Calculated properties

1. MFM capacitor at V = 0 (film: Pca21 Hf0.5Zr0.5O2 (001), both electrodes: Mo (110)), 8 cation planes thick, ordered alloy, bcc Mo strained to fit the film, abrupt single-domain model, polarization counted from cubic fluorite, with Al in place of the metal of the electrode's first plane at its top interface, polarized away from the top interface, at the interface that the polarization points toward: r2SCAN+rVV10 (remark: not checked against measurements; an electrode reconstructed; the film reconstructed here) 2D density of O(film)···Mo(electrode) close contacts 11.4 per nm², d_min(O_film–Mo_electrode) 2.12 Å, average length of interfacial contacts between O atoms of the film and Mo atoms of the electrode 2.18 Å, 2D density of Hf(film)···Mo(electrode) close contacts 13.9 per nm², d_min(Hf_film–Mo_electrode) 2.78 Å, average length of interfacial contacts between Hf atoms of the film and Mo atoms of the electrode 3.27 Å